Computed values

When a vacant O site near the interface of SiO₂ on the (001) surface of Si₀.₇₅Ge₀.₂₅ strained to Si (at a depth of 4.5 Å in amorphous SiO₂ from interface 2, 2-fold coordinated by Si) is calculated with HISS (remark: one site in one model; shallow levels aren't counted), the stable charge from the valence band maximum to the conduction band minimum of Si₀.₇₅Ge₀.₂₅ is 0.00 e.

We ran hybrid DFT (HSE06) on a Si dangling bond (backed by two Ge and one O) with added Br near the interface of HfO2/SiO2 on Si0.75Ge0.25(001) strained to Si (0.4 Å into the Si0.75Ge0.25 from interface 4, the lower (001) face of Si0.75Ge0.25 against SiO2) (remark: one site in one model; shallow levels aren't counted; a lower structure may be missing) and found that its stable charge from the valence band maximum to the conduction band minimum of Si₀.₇₅Ge₀.₂₅ is 0.00 e.